MgTa4N3 (space group R-3m), partner: GaN(10-10) | PBEsol with HSE06's edges | Schottky barrier for electrons against GaN(10−10) by PBEsol with HSE06's edges 1.86 eV | Schottky barrier for holes against GaN(10−10) by PBEsol with HSE06's edges 1.34 eV